{"formula": "As2 Pt1 Rb2", "sg": "C2/c", "case": "neutral Li interstitial (Li_i), 30-atom cell", "xc": "HSE06", "largest shift of a host atom [Å]": 1.462}
{"formula": "C1 N7 Zr8", "sg": "P4/mmm", "case": "neutral O interstitial (O_i), 32-atom cell", "xc": "r²SCAN", "largest shift of a host atom [Å]": 0.293}
{"formula": "Al4 Co1 Cu1 Ni2", "sg": "R-3m", "case": "neutral Al on the Ni site (Al_Ni), 32-atom cell", "xc": "r²SCAN", "largest shift of a host atom [Å]": 0.142}
{"formula": "Fe3Sn7", "sg": "Im-3m", "case": "neutral B interstitial, 40-atom cell", "xc": "r²SCAN", "largest shift of a host atom [Å]": 0.487}